Computed values

rev-vdW-DF2 predicts that Mo2ReSe4Te2 [P3m1, trigonal] has a ΔEf of -0.31 eV atom⁻¹.

DFT-PBEsol gives ordered CdSe0.25Te0.75 [P3m1, trigonal] (at the lattice parameters of Cd4STe3) a calculated Eg^dir of 0.362 eV.

rVV10 gives the hafnium tin platinum sulfide HfSnPt2S8 [P2/m, monoclinic] (biaxially strained by -2% in the (001) plane) a cell volume per atom of 20.9 Å³ per atom.

DFT-PBEsol gives the indium gallium aluminum antimonide In2GaAlSb4 [Amm2, orthorhombic] (biaxially strained by -0.5% in the (001) plane) a lowest zone-centre optic mode frequency (negative when imaginary) of 31.24 cm⁻¹.